{"formula": "Nb₂Mn₃Si", "sg": "P6₃/mmc", "xc": "r2SCAN meta-GGA", "net moment [μB/atom]": 0.00}
{"formula": "BaAcMnO₄", "sg": "I4mm", "xc": "r2SCAN+U", "mean Bader basin volume (Ba) [Å³]": 21.9, "mean Bader basin volume (Mn) [Å³]": 7.8, "mean Bader basin volume (Ac) [Å³]": 21.4, "mean Bader basin volume (O) [Å³]": 13.4}
{"formula": "RaHf(AsO₄)₂", "sg": "C2/m", "xc": "r2SCAN meta-GGA", "theoretical band gap [eV]": 4.85}
{"formula": "CeCr₂Si₂C", "sg": "P4/mmm", "xc": "r2SCAN meta-GGA", "density [g/cm³]": 6.06}
{"formula": "Ca₂NiSn₃", "sg": "Fmmm", "xc": "r2SCAN meta-GGA", "electrons per atom (filled shells, Ni 3d)": 9.0, "band centre from the Fermi level (filled shells, Ni 3d) [eV]": -1.42, "electrons per atom (filled shells, Sn 5s)": 1.5, "band centre from the Fermi level (filled shells, Sn 5s) [eV]": -7.62, "electrons per atom (filled shells, Sn 5p)": 3.3, "band centre from the Fermi level (filled shells, Sn 5p) [eV]": -2.50}
{"formula": "Pd2MnIn", "sg": "P4/mmm", "xc": "r2SCAN meta-GGA", "reflectance (450 nm) [%]": 51, "reflectance (550 nm) [%]": 48, "reflectance (633 nm) [%]": 46, "reflectance (650 nm) [%]": 48}
{"formula": "ordered Cd₀.₂₅Zn₀.₇₅Se", "sg": "P4̄3m", "xc": "r2SCAN shifted to the HSE06 gap", "refractive index at long wavelengths": 2.47, "electronic permittivity": 6.11, "refractive index at 589 nm": 2.76, "onset of direct absorption at 1 per μm [eV]": 2.13, "theoretical onset above band gap [eV]": 0.02, "onset of direct absorption at 10 per μm [eV]": 3.43}
{"formula": "NiGa2Se4", "sg": "P-3m1", "xc": "r2SCAN meta-GGA", "mean spins with what they induce (Ni) [μB]": 1.81}
{"formula": "K3Bi2PuS6", "sg": "C2/m", "xc": "r2SCAN+rVV10", "field gradient Vzz (Bi) [×10²¹ V/m²]": -2.22, "field gradient's asymmetry (Bi)": 0.01, "quadrupole coupling size (Bi) [MHz]": 22.7, "highest NQR line (Bi) [MHz]": 3.78}
{"formula": "Pr₂O₂Se", "sg": "P3̄m1", "xc": "r2SCAN meta-GGA", "shear modulus [GPa]": 55.2, "Young's modulus [GPa]": 141, "Poisson ratio": 0.28, "density [g/cm³]": 6.47, "hydrostatic bulk modulus [GPa]": 105, "universal anisotropy index": 0.11, "experiment": "density = 6.65 g/cm³ (hexagonal)"}
{"formula": "Ba₂CaSn₂Sb₄", "sg": "C2/m", "xc": "r2SCAN+rVV10", "energy of formation [eV/atom]": -0.77}
{"formula": "WTeSe", "sg": "C2/m", "xc": "r2SCAN+rVV10", "mean interband ε2 from 800 to 2500 nm": 10}